{"compound": "tetragonal Fe-Co-Pt compound FeCoPt", "space_group": "I4mm", "method": "PBEsol", "volume per atom [Å3/atom]": 12.4}